PBEsol ΔSCF on r2SCAN+rVV10 geometries predicts that a surface Ru atom (bonded to 9 Ru, and to N of the adsorbate; 1.2 Å below the adsorbate-free surface's top heavy atom) beside intact adsorbed N2H4 on Ru(0001) with a quarter monolayer of atomic oxygen adsorbed at hcp hollows in a (2×2) arrangement (at a coverage of 0.99/nm²) has a core-level Ru 3d5/2 binding energy (from the Fermi level, calibrated to one measured line) of 279.74 eV and a core-level Ru 3d5/2 binding-energy shift (relative to the substrate's own line) of -0.25 eV.
PBEsol ΔSCF on r2SCAN+rVV10 geometries predicts that a surface Ru atom (bonded to 8 Al and 6 Ru; 2.1 Å below the surface's top heavy atom; one of 8 alike) of bare, unpassivated (110) RuAl (remark: its lab check passed, but had no case like this; its calibration, in a metal, may not carry over) has a core-level Ru 3d5/2 binding energy (from the Fermi level, calibrated to one measured line) of 278.82 eV.